- rutile GeO2 (P42/mnm), +0.5% biaxial strain in the (001) plane: PBE+D3(BJ)-ATM CBM effective mass 0.22 m_e
- MoW3S6Se2 (Cm), +0.8% uniaxial strain along [001]: rev-vdW-DF2 (remark: doubtful) CBM effective mass 0.54 m_e
- Mg5Zn2O7 (I4/mmm), +2.4% uniaxial strain along [001], other dimensions held: GGA-PBE CBM effective mass 0.29 m_e
- ordered Sn0.25Si0.75O2 (R3m, No. 160): r²SCAN CBM effective mass 0.78 m_e